Computed values

Within LDA, La/W co-substituted Hf$_{0.5}$Zr$_{0.5}$O$_{2}$ (monoclinic, P21/c) with cation fractions of 6.25% and 3.12%, respectively (zero stress, one Zr$_{15}$Hf$_{14}$La$_{2}$WO$_{64}$ special quasirandom structure (SQS)) (remark: not checked against measurements) is found to have a relative energy with respect to the ferroelectric Pca2_1 phase of -22.2 meV per formula unit. HCOOH* → HCOO* + H* over Mo(110) carrying 1.1 PhMe/nm² (1.75 nm² surface supercell) was studied in rev-vdW-DF2 (remark: this method missed its lab check on clean surfaces' barriers), where its activation barrier relative to the adsorbed reactant equals 0.54 eV and its reverse activation barrier from the separately adsorbed products equals 1.75 eV. Within PBEsol on HSE06 geometries, a complex of B replacing C and interstitial F (B$_{C}$–F$_{i}$) in 4H-silicon carbide (4H polytype, charge -1, spin 1/2, on the quasi-cubic site of C, about Cs symmetry, nucleus: F with 3 Si at 1.88 to 1.93 Å and 1 B at 2.14 Å, part of the defect, 2.14 Å from the atom with the most spin) (remark: this charge is never the stable one; in a test radical the isotropic part was over 25% off the all-electron value) is found to have an isotropic ¹⁹F hyperfine coupling constant of 271 MHz and a ¹⁹F axial hyperfine parameter (A∥ − a$_{iso}$)/2 of 193 MHz. Within binary-encounter-Bethe (BEB) theory on G0W0 levels//ωB97X-D3(BJ), gaseous InH3(CO) (name: carbonyltrihydridoindium) (remark: not checked against measurements) is found to have an electron collisional ionisation rate coefficient in a Maxwellian plasma with kT_e = 2 eV of 2.4e-16 m³/s, an electron collisional ionisation rate coefficient in a Maxwellian plasma with kT_e = 3 eV of 1.9e-15 m³/s, an electron collisional ionisation rate coefficient in a Maxwellian plasma with kT_e = 5 eV of 1.2e-14 m³/s and an electron collisional ionisation rate coefficient in a Maxwellian plasma with kT_e = 10 eV of 5.9e-14 m³/s. An N atom (in a molecule with no bond to the surface; bonded to H, C and Si; one of 2 alike) of intact adsorbed SiH2(NHtBu)2 on β-Si3N4(0001) with 6.0 NH2 and 6.0 NH per nm² (coverage 0.67 per nm²) was studied in PBEsol ΔSCF on r²SCAN+rVV10 geometries (remark: its lab check passed, but had no case like this), where its N 1s BE (vs. E$_{vac}$ of the adsorbate-free surface, one-point calibration to experiment) equals 402.26 eV and its N 1s core-level shift with respect to the substrate line equals 1.71 eV. the reaction Rh(EtCp)(cod)* → Rh(cyclo[CH2CH2CHCHCH2CHCHCH])(EtCp)* + H* on Rh(211) precovered with 7.3 CO per nm² (1.78 nm² cell, cod: 1,5-cyclooctadiene) was studied in r²SCAN+rVV10//rev-vdW-DF2 (remark: the same calculation in rev-vdW-DF2 missed its lab check on clean surfaces' barriers; the saddle has no imaginary mode on a rigid slab; the slab's lower magnetic state isn't used), where its activation barrier relative to the adsorbed reactant equals 1.11 eV, its transition-state level on the energy profile, with the gas-phase reactant as zero equals -1.63 eV and its ΔE$_{TS}$ relative to the clean surface (gas-phase reference for both) equals 1.74 eV. the transfer of one chlorine atom from SiH$_{3}$Cl* to the surface, leaving SiH$_{3}$*, on CoSi(100) (Co/Si-terminated, 3.4 preadsorbed CH$_{2}$CHCH$_{2}$/nm²) (1.17 nm² surface supercell) was studied in r²SCAN+rVV10//rev-vdW-DF2 (remark: the same calculation in rev-vdW-DF2 missed its lab check on clean surfaces' barriers; the layer rearranges into a higher form than its reference, and a lower one may exist; it may split as it lands; the slab's lower magnetic state isn't used), where its activation barrier relative to the adsorbed reactant equals 0.77 eV. Pd on Ti's site in tetragonal SrTiO3 in I4/mcm (net spin 1 μB at charge -1 and 2 μB at charge -2) was studied in r²SCAN (remark: depends on the cell's size; may include a distortion of the host itself; such barriers missed their lab check, and real ones can be far lower), where its classical electron trapping barrier from configuration-coordinate potential energy curves, defect charge -1 before capture equals 0.06 eV. Within LAK on r²SCAN geometries, 3C-SiC (space group F-43m) with 1.56% of the Si atoms replaced by B (7.6×10²⁰ cm⁻³) (periodic neutral impurities, r2SCAN lattice of the undoped host, spin-orbit coupling neglected) (remark: not checked against measurements) is found to have a root-mean-square matrix element for hole scattering by dopants, multiplied by the cell volume, at wavevector transfer 0.62 Å⁻¹ and 0.14 eV from the band edge of 21 eV Å³. The reaction RuCp2 → Ru(C5H5)* + C5H5* (dissociative adsorption) on Ta(110) surface, no adsorbates or surface termination groups (surface cell area 1.23 nm²) was studied in r²SCAN+rVV10 (remark: this method missed its lab check on barriers; a higher saddle may lie on the way; the saddle covers only a later part of the step; the saddle covers only part of the step), where its barrier for the reverse reaction equals 1.60 eV. Within r²SCAN+rVV10, the band of the umbrella of CH3 bonded to Si (2 modes per cell) at the reacting site after the step O-H* + SiMe3(NC4H8) → O-SiMe2(NC4H8)* + CH4 on alpha-cristobalite SiO$_{2}$ (101) surface carrying 4.9 × 10¹⁴ single silanols/cm² (1.6 nm² supercell) (remark: such values missed their lab check in r2SCAN+rVV10; the product may have lower forms) is found to have a min. harmonic freq. in the band of 1270 1/cm and a harmonic frequency ω of the band's highest-frequency mode of 1280 1/cm. Within r²SCAN+rVV10, wurtzite-structure ZnO with 25% of its cation sites occupied by Be ((0001) film, -2% biaxial strain, Zn$_{36}$Be$_{12}$O$_{48}$ SQS cell, homogeneous polarization switching via the h-BN-like structure) is found to have a V‡ per cation site of 21.43 Å3, a c/a at the transition state of 1.785 and a calculated VBM–CBM gap (at the transition state) of 2.0 eV.